indium aluminum arsenide (In$_2$AlAs$_3$) in Imm2, no. 44 | AM05 (remark: without LO-TO splitting) | ω$_{max}$(Γ) 343 cm⁻¹
In4AlP4Sb in R3m | MACE-MPA-0 (machine-learned potential) | lowest zone-centre optic mode frequency (negative when imaginary) 31.21 cm⁻¹
Ta-Ni compound TaNi$_2$ in Fd$\bar{3}$m, no. 227 | r²SCAN | ρ 13.10 g/cm³ | average nearest-neighbor distance ⟨d$_{NN}$⟩ 2.510 Å | lattice constant a 6.714 Å | mean Ni-site bond distance (CN = 6) 2.374 Å
chromium zinc selenide (CrZn$_3$Se$_4$) in P$\bar{4}$3m, no. 215, NM calculation | WC (remark: doubtful: it includes the strain energy of another functional's geometry) | energy referenced to the state obtained from a ferromagnetic (FM) initial guess 1625 meV per Cr atom